DFT results

formula; symmetry; theory; result; experimental value
Ta4VSb11O32; P1, no. 1; r²SCAN; "ρ 6.84 g/cm^3; E_hull (compound itself excluded from the hull) 7 meV/atom; atomization energy per atom 5.23 eV atom⁻¹"; -
RbK4Ba3Bi4Hf4O24; P-43m; r²SCAN; "ρ 7.41 g/cm^3; E_hull (compound itself excluded from the hull) 20 meV/atom; atomization energy per atom 5.17 eV atom⁻¹; D(E_F) 0.37 per eV per atom"; -
Ga2CrS4; C2/m, no. 12; r²SCAN+rVV10; "ρ 3.77 g/cm^3; E_hull (compound itself excluded from the hull) 62 meV/atom; atomization energy per atom 4.00 eV atom⁻¹"; Ga2CrS4 (spinel, Fd-3m): density 4.31 g/cm³ (X-ray density)
Pd2Cd3; P4132; r²SCAN+rVV10; "ρ 10.30 g/cm^3; E_hull (compound itself excluded from the hull) 82 meV/atom; atomization energy per atom 2.89 eV atom⁻¹; D(E_F) 0.38 per eV per atom"; -